Simulation summary

DFT (r2SCAN) gives Ni2SeS (space group Cmm2) a mean Bader basin volume (Ni) of 11.8 Å³, a mean Bader basin volume (Se) of 24.4 Å³ and a mean Bader basin volume (S) of 21.6 Å³.

DFT (r2SCAN) gives Cu3 Rh2 Sc4 (space group C2/m) a mean Bader basin volume (Sc) of 10.9 Å³, a mean Bader basin volume (Rh) of 24.8 Å³ and a mean Bader basin volume (Cu) of 17.7 Å³.

DFT (r2SCAN) gives Ag1 Gd3 Rh2 (space group P4/mmm) a mean Bader basin volume (Gd) of 17.7 Å³, a mean Bader basin volume (Rh) of 25.3 Å³ and a mean Bader basin volume (Ag) of 27.1 Å³.

DFT (r2SCAN) predicts that Al2 Pd2 Y1 (space group P4/nmm) has a mean Bader basin volume (Y) of 16.1 Å³, a mean Bader basin volume (Pd) of 28.7 Å³ and a mean Bader basin volume (Al) of 9.2 Å³.